orthorhombic LuTi2Al3Ga (Fmm2, #42) by LDA (remark: doubtful: it includes the strain energy of another functional's geometry) => LuTi2Ga4–LuTi2Al4 mixing energy (I4/mmm endmembers as reference) -4.314 meV atom⁻¹